Simulation summary

compound, symmetry, system, method, result, experiment
Al3CdPd4, Im-3m, "wavelength: 633, thickness: 10", "PBEsol, from the optical spectrum", conduction-electron plasma energy 7.41 eV, -
PdBa2O4, I4/mmm, -, "r2SCAN, from the optical spectrum", conduction-electron plasma energy 3.06 eV, -
TcTi2H2, I4/mmm, -, GGA-PBEsol, average volume per atom 10.0 Å³ per atom, -
SrAg2I4, I422, -, r2SCAN+rVV10, ρ_calc 5.56 g/cm3; energy above the convex hull of competing phases 44 meV/atom; E_coh 2.96 eV/atom, -
RhYH, P4/mmm, -, r²SCAN, electron-phonon resistivity at 300 K 9.3 μΩ·cm, -
AlAuMg, Pnma, -, r²SCAN, ρ_calc 7.64 g/cm3; energy above the convex hull of competing phases -25 meV/atom; E_coh 3.43 eV/atom; N(E_F) 0.32 per eV per atom, -
PtNa2Br4, P4/mmm, -, rev-vdW-DF2, heat of formation -0.96 eV/atom, -
rock-salt BaO, Fm-3m, -, "r2SCAN with independent particles and HSE06's gap, at long wavelengths", zero-frequency birefringence at the independent-particle level 0.000; n(0) (IPA) 1.92, "refractive index = 1.9841 (cubic, single crystal, at 589 nm, 298 K)"
Lu2NO2Cl5, P1, -, rev-vdW-DF2, theoretical band gap 2.71 eV, -
La2Au, Cmc21, -, r²SCAN, net magnetic moment μ 0.00 μB per atom, -
rhombohedral CsGeBr3, R3m, -, evGW0, theoretical band gap 2.15 eV, -
ZrC2N4, Pbcn, -, "r2SCAN, of the electrons alone", linear birefringence 0.792; RI 2.155, -